Simulation summary

Formula, Space group, Theory, Remark, Result
trigonal Zr2Ni4GaSb, P-3m1, DFT-HSE06, -, density of states N(E) averaged over approximately E_F ± 0.2 eV 0.406 states/eV per atom
FeCuBi2O6, R3, PET-OMat-S (machine-learned potential), not the ground state, VRH shear modulus G 50.85 GPa; E_VRH 131.4 GPa; elastic stiffness coefficient c11 205.9 GPa; elastic stiffness coefficient c12 109.0 GPa; elastic stiffness coefficient c13 52.58 GPa; elastic stiffness coefficient c33 143.6 GPa
PtO, P42/m, SCAN, -, density of states N(E) averaged over approximately E_F ± 0.4 eV 0.350 states/eV per atom
Ta2Au2C, R-3m, DFT-r2SCAN, -, bulk modulus 202 GPa